DFT (PBE) gives Ti substituting for Nb in Nb (Im-3m) (1 in 32) a density of states within about 0.4 eV of the Fermi energy of 1.402 states/eV per atom.
DFT (PBEsol) predicts that WGeSi (I4mm) has a formation energy from the elements of -0.21 eV atom⁻¹.
DFT (PBE) gives neutral V_Ca in CaIn3Sn3Zr (P4mm) (periodic cell with 32 atoms) a mean outward displacement of first-shell atoms from the defect site of -0.105 Å and a max. displacement of host atoms of 0.221 Å.
DFT-LDA gives the (100) surface of GeSiO4 (P21) (4.3 Å film) an ionisation energy of 8.61 eV.
PET-MAD-S 1.6 (machine-learned potential) gives a neutral H interstitial (H<sub>i</sub>) in WC-type NbN (36-atom supercell, N-rich conditions) a defect formation energy of 0.84 eV.
DFT (PBE) gives the (010) face of TiIrO<sub>4</sub> (Cmmm, orthorhombic) (6.5 Å thick layer) a density of states within about 0.2 eV of the Fermi energy of 0.606 states/eV per atom.
PET-OMat-S (machine-learned potential) predicts that NiCo2Ge2 (P3m1) has an incompressibility of 166 GPa.
r2SCAN meta-GGA predicts that the (100) face of LaTaO<sub>4</sub> (I-4m2, tetragonal) (6.0 Å thick layer) has a surface energy σ of 0.74 J m-2.
DFT (PBEsol) predicts that the (001) face of η-AuSn<sub>4</sub> (Ccce, orthorhombic) (10.0 Å thick layer) (remark: doubtful: it includes the strain energy of another functional's geometry) has a surface energy σ of 0.67 J m-2.
r2SCAN meta-GGA predicts that the (010) face of NiCu<sub>5</sub> (C2/m, monoclinic) (7.5 Å thick layer) (remark: doubtful: it includes the strain energy of another functional's geometry) has a surface energy σ of 1.87 J m-2.
DFT (PBE) predicts that Sn<sub>2</sub>CGe (R3m, rhombohedral) has a density of states within about 0.2 eV of the Fermi energy of 0.188 states/eV per atom and an average Fermi velocity of 4.326 10⁵ m/s.
DFT (PBE) predicts that the (11-20) face of ScZnInO<sub>4</sub> (R3m, rhombohedral) (6.9 Å thick layer) has a nearest-neighbor distance averaged over all atoms of 1.998 Å, a slab thickness d between the centres of the outermost atoms of 5.305 Å and a shortest interatomic distance of 1.902 Å.
r2SCAN meta-GGA gives a neutral B interstitial (B<sub>i</sub>) in CsMnSb (P4/nmm, tetragonal) (24-atom simulation cell) (remark: doubtful) a total magnetization of the cell of 0.004 μ_B and a maximum atom-resolved spin moment of 4.096 μ_B.
RPBE+D3 predicts that Zn incorporated on the Mg sublattice (Zn<sub>Mg</sub>) (site 2 of 3) in MgSi (P-1, triclinic) (1 out of 18) (remark: doubtful: it includes the strain energy of another functional's geometry) has a substitutional energy of 0.77 eV.
rev-vdW-DF2 gives a neutral Cu vacancy in Cu2O (Pn-3m) (24-atom cell) a theoretical largest energy gap near the Fermi level of 0.613 eV and a theoretical occupied-unoccupied gap of 0.000 eV. When undoped Cu2O (Pn-3m) is measured, the band gap is 2.17 eV (yellow series).
DFT-LDA gives the (11-20) face of FeCo<sub>2</sub> (P-6m2, hexagonal) (3.7 Å thick layer) a density of states within about 0.2 eV of the Fermi energy of 1.202 states/eV per atom, a spin polarization near the Fermi level of -59.18 % and a maximum atom-resolved spin moment of 2.785 μ_B.
vdW-DF2 predicts that Ta incorporated on the Sn sublattice (Ta<sub>Sn</sub>) in SnGeO<sub>4</sub> (P-42<sub>1</sub>m, tetragonal) (1 out of 4) (remark: doubtful: it includes the strain energy of another functional's geometry) has a substitutional energy of -5.18 eV.
r2SCAN meta-GGA predicts that the (110) surface of AlSb (F-43m) (13.1 Å film) has a nearest-neighbor distance averaged over all atoms of 2.663 Å, a slab thickness d between the centres of the outermost atoms of 11.46 Å and a shortest interatomic distance of 2.645 Å.
DFT (PBE) predicts that the (110) face of PtNiSi<sub>2</sub> (P4mm, tetragonal) (6.9 Å thick layer) has a work function of 4.90 eV.
DFT (PBE) gives the (11-20) face of HfSn (R-3m, rhombohedral) (11.2 Å thick layer) a density of states within about 0.2 eV of the Fermi energy of 0.849 states/eV per atom.
DFT (PBE) predicts that Co3InSnS2 (R-3m) has a unit cell dimension a of 5.301 Å and a lattice parameter c of 13.65 Å. Experimentally, it has a = 5.319 Å (rhombohedral).
PET-MAD-S 1.6 (machine-learned potential) gives 2H-AgCoO2 (P63/mmc) an atomic volume of 10.8 Å3/atom.
SevenNet-0 (machine-learned potential) gives CoNiCu2 (I-4m2) a VRH shear modulus G of 45.55 GPa, an isotropic Young's modulus in the Voigt–Reuss–Hill (VRH) scheme of 125.2 GPa, an elastic stiffness coefficient c<sub>11</sub> of 212.8 GPa, an elastic stiffness coefficient c<sub>12</sub> of 146.1 GPa, an elastic stiffness coefficient c<sub>13</sub> of 147.7 GPa and an elastic stiffness coefficient c<sub>33</sub> of 196.1 GPa.
DFT (PBEsol) gives NaLiTa<sub>2</sub>O<sub>6</sub> (R3, rhombohedral) a formation energy from the elements of -2.69 eV atom⁻¹.